Calculations on a film with its surfaces parallel to the (11-20) planes of SrMgZn2Ge2 (around 9 Å in thickness, indices relative to the ordered structure's axes, outermost Zn exchanged for Cd) with PBEsol yield a theoretical bandgap of 0.0 eV.